Crystal & Symmetry & System & Functional & Remark & Result & experiment \\
\hline
monoclinic lanthanum(III) oxide (La2O3) & C2/m & nitrogen on the oxygen site (N_O) (6-fold site), (11-20)-oriented, in-plane biaxial strain of -1%, 1 of 18 sites doped & rSCAN & - & calculated widest gap near the Fermi level 2.064 eV; calculated gap between filled and empty levels 1.123 eV & undoped La2O3 (P-3m1): band gap = 5.5 eV \\
hexagonal Sc2Co3Si & P63/mmc & neutral cobalt antisite on the scandium site (Co_Sc), 36-site supercell, all Δμ = 0 relative to the elemental phases & GGA-PBEsol & - & formation energy 1.88 eV & - \\
GeSiCSn & Pmm2 & - & GGA-PBEsol & - & density of states within about 0.4 eV of the Fermi level 0.226 states/eV per atom & - \\
orthorhombic Al2BAs3 & Imm2 & (010) facet, slab thickness = 11.4 Å & HSE06 hybrid DFT & - & surface energy 1.04 J/m2 & - \\
hexagonal YNi3Cu2 & P6/mmm & gold on the copper site (Au_Cu), substituted fraction x = 1/12 & HSEsol & - & density of states within about 0.4 eV of the Fermi level 0.407 states/eV per atom & - \\
Nb2V2B3 & C2/m & - & GGA-PBEsol & - & bulk modulus 196 GPa & - \\
orthorhombic TaMo5Pt10 & Immm & - & r2SCAN meta-GGA & - & volume 15.4 Å³/atom & - \\
orthorhombic RuIrO4 & Cmmm & neutral iridium vacancy (V_Ir), 24-site supercell, all Δμ = 0 relative to the elemental phases & GGA-PBEsol & - & formation energy 2.78 eV & - \\
orthorhombic Zn2GaNO2 & Cmc21 & - & SevenNet-l3i5 (machine-learned potential) & - & formation energy -1.13 eV/atom & - \\
SrPbTeO6 & P312 & neutral O vacancy, 27-atom cell & HSE06 hybrid DFT & - & calculated widest gap near the Fermi level 2.740 eV; calculated gap between filled and empty levels 2.740 eV & - \\
Sc3GeS2 & - & (001) thin film, thickness ≈ 11 Å, indexed as {110} in the underlying cubic cell, Al substituted for the outermost Sc & r2SCAN meta-GGA & - & work function 4.55 eV & - \\
tetragonal Pd2CuSn & P4/mmm & neutral copper antisite on the tin site (Cu_Sn), 32-atom host supercell & r2SCAN meta-GGA & - & density of states within about 0.4 eV of the Fermi level 0.386 states/eV per atom & - \\
tetragonal Ti4AuAg & P4/mmm & neutral gold vacancy (V_Au), 24-site supercell, all Δμ = 0 relative to the elemental phases & r2SCAN meta-GGA & - & formation energy 2.20 eV & - \\
PtTeCl2 & - & neutral tellurium vacancy (V_Te) in a sheet, 32-atom host supercell & r2SCAN meta-GGA & doubtful & electron affinity 5.13 eV & - \\
rhombohedral Nb3Mo4 & R-3 & - & r2SCAN+SOC & - & density of states within about 0.4 eV of the Fermi level 0.596 states/eV per atom & - \\
monoclinic ordered Ba0.5Sr0.5GaF5 & C2 & - & HSE06 hybrid DFT & - & mean distance from Sr to its 7 nearest neighbours 2.489 Å; mean distance from Ba to its 7 nearest neighbours 2.609 Å & - \\
Si3C & Cmcm & - & LAK & - & density of states within about 0.4 eV of the Fermi level 0.057 states/eV per atom & - \\
tetragonal SrNi2Si2N & I4/mmm & (100) facet, slab thickness = 5.7 Å & r2SCAN meta-GGA & - & density of states within about 0.2 eV of the Fermi level 0.421 states/eV per atom & - \\
HfCrCo & Amm2 & Mn substituting for Co (next to 2 Co, 4 Cr and 6 Hf), 1 in 12 & DFT-LDA & - & density of states within about 0.4 eV of the Fermi level 1.134 states/eV per atom & - \\
Ti3Co5Al2 & P4/mmm & (101) surface, 11.4 Å film & GGA-PBEsol & - & magnetic moment 0.18 μB/atom & - \\
hexagonal YV6Sn6 & P6/mmm & - & HSE12s & - & density of states within about 0.4 eV of the Fermi level 0.415 states/eV per atom & - \\
monoclinic HfSeTe & Pm & 2D form, 1 monolayer & r2SCAN+D3(BJ) & - & density of states within about 0.2 eV of the Fermi level 0.099 states/eV per atom & - \\
cubic platinum dinitride (PtN2) & Pa-3 & bromine on the platinum site (Br_Pt), substituted fraction x = 1/8 & r2SCAN meta-GGA & - & substitution energy 6.47 eV & - \\
YScSb2 & - & (001) thin film, thickness ≈ 8 Å, indexed as {110} in the underlying cubic cell, P substituted for the outermost Sb & HSE06 hybrid DFT & - & calculated band gap 0.48 eV & - \\